{"compound": "bare Mo(110) surface against a hydroxylated ZrO2(-111) surface of the monoclinic phase, with 4.5 bridging OH per nm²", "system": "initial uptake of tetrakis(dimethylamido)molybdenum with no inhibitor, gas-phase precursor at a pressure of 10 Pa", "method": "transition-state theory on r²SCAN+rVV10 (no better than guessing on published processes)", "remark": "this method missed its lab check on sticking probabilities; first steps on ideal surfaces, not a film's selectivity; this approach missed its lab check on selectivity; uptake on Mo(110) may be too high", "log10 of the Mo(110)/ZrO2 uptake rate ratio at 150 °C": 0.0, "log10 of the Mo(110)/ZrO2 uptake rate ratio at 250 °C": 1.1, "log10 of the Mo(110)/ZrO2 uptake rate ratio at 350 °C": 2.5}